r2SCAN with HSE06 band edges + a hydrogenic model with r2SCAN's band mass run on IGZO [#160], interstitial silver atom, in the growth that favours it most, with chemical potentials relative to the elements of 0 eV for Ag (remark: a lower state may be missing; not checked against measurements) finished: formation energy in the 0 charge state with the Fermi level at the valence band maximum = 4.20 eV
r2SCAN with HSE06 band edges run on GaAl7N8 [Cm], interstitial Mo, an ordered alloy, in the growth that favours it most, with chemical potentials relative to the elements of -0.16 eV for Mo (remark: a lower state may be missing; not checked against measurements) finished: formation energy in the +1 charge state with the Fermi level at the valence band maximum = 6.41 eV, formation energy in the 0 charge state with the Fermi level at the valence band maximum = 10.11 eV, formation energy in the -1 charge state with the Fermi level at the valence band maximum = 15.20 eV, formation energy in the -2 charge state with the Fermi level at the valence band maximum = 20.35 eV
HSE run on ordered PbZr0.5Ti0.5O3 [#160], interstitial tungsten atom, with the pure elements as reservoirs (remark: a lower state may be missing; a hybrid suits this metal reservoir poorly; not checked against measurements) finished: formation energy in the +4 charge state with the Fermi level at the valence band maximum = -5.43 eV, formation energy in the +3 charge state with the Fermi level at the valence band maximum = -3.00 eV, formation energy in the +2 charge state with the Fermi level at the valence band maximum = -0.43 eV, formation energy in the +1 charge state with the Fermi level at the valence band maximum = 2.33 eV, formation energy in the 0 charge state with the Fermi level at the valence band maximum = 5.54 eV, formation energy in the -2 charge state with the Fermi level at the valence band maximum = 12.07 eV
r2SCAN+rVV10 with HSE06 band edges run on rhombohedral antimony tritelluride, tungsten atom occupying an antimony lattice site, in the growth that favours it most, with chemical potentials relative to the elements of 0 eV for W and -0.08 eV for Sb (remark: an unsure finite-size correction; not checked against measurements) finished: formation energy in the +3 charge state with the Fermi level at the valence band maximum = 1.51 eV, formation energy in the +2 charge state with the Fermi level at the valence band maximum = 1.46 eV, formation energy in the +1 charge state with the Fermi level at the valence band maximum = 1.40 eV, formation energy in the 0 charge state with the Fermi level at the valence band maximum = 1.39 eV, defect formation energy with E_F halfway between the VBM and CBM = 1.39 eV
HSE run on rutile magnesium difluoride, sulfur atom occupying a fluorine lattice site, with the pure elements as reservoirs (remark: a lower state may be missing; an unsure finite-size correction; not checked against measurements) finished: formation energy in the +5 charge state with the Fermi level at the valence band maximum = -2.04 eV
r2SCAN with HSE06 band edges run on hafnium orthosilicate [#141], arsenic atom occupying a silicon lattice site, in the growth that favours it most, with chemical potentials relative to the elements of -0.76 eV for As and -6.1 eV for Si (remark: not checked against measurements) finished: formation energy in the +1 charge state with the Fermi level at the valence band maximum = -2.76 eV, formation energy in the 0 charge state with the Fermi level at the valence band maximum = 1.79 eV, formation energy in the -1 charge state with the Fermi level at the valence band maximum = 5.86 eV, defect formation energy with E_F halfway between the VBM and CBM = 0.86 eV
r2SCAN with HSE06 band edges run on cubic cerium(IV) oxide, interstitial tungsten atom, in the growth that favours it most, with chemical potentials relative to the elements of -0.29 eV for W (remark: a lower state may be missing; an unsure finite-size correction; not checked against measurements) finished: formation energy in the +6 charge state with the Fermi level at the valence band maximum = -10.54 eV, formation energy in the +5 charge state with the Fermi level at the valence band maximum = -9.04 eV, formation energy in the +4 charge state with the Fermi level at the valence band maximum = -7.67 eV, defect formation energy with E_F halfway between the VBM and CBM = -0.41 eV
r2SCAN with HSE06 band edges run on HfO2 [Pca21], Cr on Hf's site, in the growth that favours it most, with chemical potentials relative to the elements of -4.49 eV for Cr and -9.15 eV for Hf (remark: not checked against measurements) finished: formation energy in the -4 charge state with the Fermi level at the valence band maximum = 19.64 eV, defect formation energy with E_F halfway between the VBM and CBM = 0.41 eV
r2SCAN with HSE06 band edges run on ordered Hf0.5Zr0.5O2 [#2], silicon atom occupying a hafnium lattice site, an ordered alloy, in the growth that favours it most, with chemical potentials relative to the elements of -7.11 eV for Si and -9.21 eV for Hf (remark: not checked against measurements) finished: formation energy in the +4 charge state with the Fermi level at the valence band maximum = -0.16 eV, formation energy in the +3 charge state with the Fermi level at the valence band maximum = 0.23 eV, formation energy in the +2 charge state with the Fermi level at the valence band maximum = 0.74 eV, formation energy in the 0 charge state with the Fermi level at the valence band maximum = 2.69 eV, formation energy in the -1 charge state with the Fermi level at the valence band maximum = 7.28 eV, formation energy in the -2 charge state with the Fermi level at the valence band maximum = 12.16 eV
r2SCAN with HSE06 band edges run on cubic Y2O3 [Ia-3], interstitial K, in the growth that favours it most, with chemical potentials relative to the elements of 0 eV for K (remark: a lower state may be missing; not checked against measurements) finished: formation energy in the +1 charge state with the Fermi level at the valence band maximum = -0.46 eV, defect formation energy with E_F halfway between the VBM and CBM = 2.37 eV
r2SCAN with HSE06 band edges run on rutile stannic oxide, zirconium atom occupying a tin lattice site, in the growth that favours it most, with chemical potentials relative to the elements of -5.63 eV for Zr and 0 eV for Sn (remark: not checked against measurements) finished: formation energy in the 0 charge state with the Fermi level at the valence band maximum = 0.43 eV, defect formation energy with E_F halfway between the VBM and CBM = 0.43 eV
HSE run on α-Si3N4 [P31c], Au on Si's site, on the 6c site with 4 N neighbours at a mean 1.74 Å, with the pure elements as reservoirs (remark: not checked against measurements) finished: formation energy in the -2 charge state with the Fermi level at the valence band maximum = 15.05 eV, formation energy in the -3 charge state with the Fermi level at the valence band maximum = 18.63 eV
r2SCAN with HSE06 band edges run on B3 aluminium arsenide, interstitial cobalt atom, in the growth that favours it most, with chemical potentials relative to the elements of -0.17 eV for Co (remark: a lower state may be missing; not checked against measurements) finished: formation energy in the +2 charge state with the Fermi level at the valence band maximum = 0.98 eV, formation energy in the +1 charge state with the Fermi level at the valence band maximum = 0.64 eV, formation energy in the 0 charge state with the Fermi level at the valence band maximum = 2.47 eV, formation energy in the -1 charge state with the Fermi level at the valence band maximum = 4.45 eV, defect formation energy with E_F halfway between the VBM and CBM = 1.69 eV
r2SCAN with HSE06 band edges run on α-aluminum trifluoride [#167], interstitial chlorine atom, in the growth that favours it most, with chemical potentials relative to the elements of -1.2 eV for Cl (remark: a lower state may be missing; not checked against measurements) finished: formation energy in the +1 charge state with the Fermi level at the valence band maximum = 2.58 eV, formation energy in the 0 charge state with the Fermi level at the valence band maximum = 5.80 eV, defect formation energy with E_F halfway between the VBM and CBM = 5.80 eV
r2SCAN with HSE06 band edges run on sapphire (aluminium oxide), interstitial iron atom, in the growth that favours it most, with chemical potentials relative to the elements of 0 eV for Fe (remark: a lower state may be missing; an unsure finite-size correction; not checked against measurements) finished: formation energy in the +4 charge state with the Fermi level at the valence band maximum = -5.28 eV, formation energy in the +3 charge state with the Fermi level at the valence band maximum = -4.71 eV, formation energy in the -4 charge state with the Fermi level at the valence band maximum = 40.96 eV
r2SCAN with HSE06 band edges run on tetragonal barium titanium oxide, interstitial arsenic atom, in the growth that favours it most, with chemical potentials relative to the elements of 0 eV for As (remark: the perfect host is probably unstable at 0 K; a lower state may be missing; an unsure finite-size correction; not checked against measurements) finished: formation energy in the +5 charge state with the Fermi level at the valence band maximum = -3.89 eV
r2SCAN+rVV10 with HSE06 band edges + a hydrogenic model with r2SCAN's band mass run on cubic aluminium antimonide, interstitial sodium atom, in the growth that favours it most, with chemical potentials relative to the elements of -0.67 eV for Na (remark: a lower state may be missing; not checked against measurements) finished: formation energy in the 0 charge state with the Fermi level at the valence band maximum = 1.72 eV
r2SCAN+rVV10 with HSE06 band edges run on 2H-WS2 [P63/mmc], Ag on W's site, in the growth that favours it most, with chemical potentials relative to the elements of -0.12 eV for Ag and -2.59 eV for W (remark: a lower state may be missing; not checked against measurements) finished: formation energy in the -2 charge state with the Fermi level at the valence band maximum = 5.95 eV, formation energy in the -3 charge state with the Fermi level at the valence band maximum = 7.70 eV
r2SCAN with HSE06 band edges run on tetragonal zirconium oxide, scandium atom occupying a zirconium lattice site, in the growth that favours it most, with chemical potentials relative to the elements of -8.01 eV for Sc and -8.96 eV for Zr (remark: not checked against measurements) finished: formation energy in the +1 charge state with the Fermi level at the valence band maximum = 0.06 eV, formation energy in the 0 charge state with the Fermi level at the valence band maximum = 1.95 eV, formation energy in the -1 charge state with the Fermi level at the valence band maximum = 2.83 eV, defect formation energy with E_F halfway between the VBM and CBM = -0.03 eV
HSE run on ferroelectric lithium metatantalate [#161], interstitial arsenic atom, with the pure elements as reservoirs (remark: a lower state may be missing; the guest may have taken a host atom's site; not checked against measurements) finished: formation energy in the +3 charge state with the Fermi level at the valence band maximum = -6.90 eV
r2SCAN with HSE06 band edges run on bixbyite indium sesquioxide, interstitial platinum atom, in the growth that favours it most, with chemical potentials relative to the elements of 0 eV for Pt (remark: a lower state may be missing; not checked against measurements) finished: formation energy in the +2 charge state with the Fermi level at the valence band maximum = 0.15 eV
r2SCAN with HSE06 band edges run on YAG (Y3Al5O12) [Ia-3d], interstitial Mo, in the growth that favours it most, with chemical potentials relative to the elements of 0 eV for Mo (remark: a lower state may be missing; an unsure finite-size correction; not checked against measurements) finished: formation energy in the +6 charge state with the Fermi level at the valence band maximum = -8.76 eV, formation energy in the +5 charge state with the Fermi level at the valence band maximum = -8.07 eV, formation energy in the +4 charge state with the Fermi level at the valence band maximum = -6.60 eV, formation energy in the +3 charge state with the Fermi level at the valence band maximum = -3.92 eV, defect formation energy with E_F halfway between the VBM and CBM = 5.46 eV
r2SCAN with HSE06 band edges + a polaron self-interaction correction run on ordered In0.125Al0.875N [#8], silver atom occupying an indium lattice site, an ordered alloy, with chemical potentials relative to the elements of -0.19 eV for Ag and 0 eV for In (remark: not checked against measurements) finished: formation energy in the -1 charge state with the Fermi level at the valence band maximum = 6.69 eV, defect formation energy with E_F halfway between the VBM and CBM = 4.42 eV
r2SCAN with HSE06 band edges + a hydrogenic model with r2SCAN's band mass run on β-gallia [#12], interstitial boron atom, in the growth that favours it most, with chemical potentials relative to the elements of -1.44 eV for B (remark: a lower state may be missing; not checked against measurements) finished: formation energy in the 0 charge state with the Fermi level at the valence band maximum = 4.66 eV